Computed values

PBEsol predicts that hexagonal LuKO<sub>2</sub> (P6<sub>3</sub>/mmc, No. 194) has a bulk modulus of 93 GPa.

PBEsol predicts that monoclinic In<sub>3</sub>Sc<sub>2</sub>YSe<sub>6</sub> (C2/m, No. 12) has a bulk modulus of 46 GPa.

PBEsol gives tetragonal MgAu<sub>2</sub>Hf (P4/mmm, No. 123) a bulk modulus of 107 GPa.

PBEsol gives Be2HF3 (C2) a bulk modulus of 14 GPa.

PBEsol gives rhombohedral PbBeSSe (R3m, No. 160) a bulk modulus of 24 GPa.

HSE06 gives tetragonal InCo<sub>2</sub>Zn (P4/mmm, No. 123) a bulk modulus of 161 GPa.

PBEsol gives tetragonal PdSr<sub>2</sub>Ba<sub>2</sub> (P4/mmm, No. 123) a bulk modulus of 19 GPa.

PBEsol gives cubic aluminum niobate (F-43m, No. 216) a bulk modulus of 96 GPa.

GFN1-xTB (tight binding) predicts that trigonal MoTiWS<sub>6</sub> (P3m1, No. 156) (remark: doubtful: it relaxed to a cell whose proportions differ from the given one's by over 8%) has a bulk modulus of 57 GPa.

MACE-MPA-0 (machine-learned potential) predicts that TiGaAl (P4/nmm) has a bulk modulus of 95 GPa.

PBEsol gives rhombohedral lithium hexafluoroarsenate (R-3, No. 148) a bulk modulus of 16 GPa.

SevenNet-0 (machine-learned potential) predicts that hexagonal Ti<sub>2</sub>CAs (P6<sub>3</sub>/mmc, No. 194) has a bulk modulus of 160 GPa.

PBEsol predicts that cubic WScBaNaO<sub>6</sub> (F-43m, No. 216) has a bulk modulus of 161 GPa.

PBEsol predicts that trigonal PdHfTe<sub>4</sub> (P-3m1, No. 164) has a bulk modulus of 40 GPa.

PET-MAD-S 1.6 (machine-learned potential) gives monoclinic IrSc<sub>5</sub> (C2/m, No. 12) a bulk modulus of 63 GPa.

HSE06 predicts that HfNiSi (P4/nmm) has a bulk modulus of 172 GPa.

PBEsol gives rhombohedral ZnMgSeTe (R3m, No. 160) a bulk modulus of 48 GPa.

SevenNet-0 (machine-learned potential) predicts that tetragonal Sn<sub>2</sub>Ga<sub>2</sub>SrBa (P4mm, No. 99) has a bulk modulus of 33 GPa.

PBEsol gives rhombohedral Cu<sub>3</sub>IrMg<sub>2</sub> (R-3m, No. 166) a bulk modulus of 132 GPa.

r2SCAN gives orthorhombic lead fluoride a bulk modulus of 55 GPa. In experiments on PbF2 (Pnma), the bulk modulus is 66 GPa (PbCl2 type).

PBEsol predicts that GaAl2As2P (Cm) has a bulk modulus of 76 GPa.

PET-OMAD-S (machine-learned potential) gives rhombohedral calcium zirconate (R3c, No. 161) a bulk modulus of 146 GPa. Experimentally, CaZrO3 (Pnma) has a bulk modulus of 154 GPa.

LDA gives cubic RhIrHfMg (F-43m, No. 216) a bulk modulus of 202 GPa.

MACE-MPA-0 (machine-learned potential) gives trigonal VTi<sub>3</sub>C<sub>2</sub>Ge<sub>2</sub> (P3m1, No. 156) a bulk modulus of 170 GPa.

PBEsol predicts that orthorhombic PbSn<sub>2</sub>SiO<sub>8</sub> (Cmm2, No. 35) has a bulk modulus of 195 GPa.

vdW-DF-C09 gives Ba2RuRhGe2 (P-4m2) a bulk modulus of 42 GPa.

HSE06 gives monoclinic Au<sub>4</sub>MnZr (C2/m, No. 12) a bulk modulus of 134 GPa.

HISS+SOC gives trigonal SnCaSeO<sub>6</sub> (P312, No. 149) a bulk modulus of 121 GPa.

MACE-MPA-0 (machine-learned potential) predicts that cubic tricalcium silicate (P-43m, No. 215) has a bulk modulus of 100 GPa.

SevenNet-l3i5 (machine-learned potential) gives tetragonal NbMo<sub>2</sub>Si<sub>2</sub> (P4/mbm, No. 127) a bulk modulus of 213 GPa.

SevenNet-l3i5+D3(BJ) (machine-learned potential) gives CaIn2O4 (Cmcm) a bulk modulus of 135 GPa.

PET-OMAD-S (machine-learned potential) predicts that Mg2SiGeSe6 (R3) has a bulk modulus of 61 GPa.